DFT results

zinc-blende AlAs (#216), H–Si defect pair (H_i–Si_Al), charge 0, atom: As with 3 Al at 2.46 Å and 1 Si at 2.84 Å, 2.8 Å from the defect
functional: HSE06 ΔSCF on r2SCAN geometries
remark: such values missed their lab check; one k-point can split like atoms by about 0.3 eV
change in arsenic 3d binding energy from its perfect-crystal value: -0.38 eV

cubic BAs (F-43m), C on As's site next to Si on B's site, charge 0, atom: As with 3 B at 2.05 to 2.08 Å and 1 Si at 2.33 Å, 2.3 Å from the defect
functional: PBEsol ΔSCF on r2SCAN geometries
remark: such values missed their lab check; one k-point can split like atoms by about 0.3 eV
change in arsenic 3d binding energy from its perfect-crystal value: 0.13 eV